At the GGA-PBEsol level, orthorhombic SnSi3Ge4C8 (#42) shows a Hill shear modulus of 150.8 GPa, a Hill-averaged Young's modulus of 358.2 GPa, a Γ-point frequency of the computational cell's topmost phonon branch of 819.6 1/cm, an energy relative to the composition-weighted average of SiGeC2 and SnGeC2 in their P-4m2 forms of 10.76 meV/atom, a Poisson's ratio (Hill) of 0.188 and a hardness (Vickers, empirical estimate) of 22.77 GPa.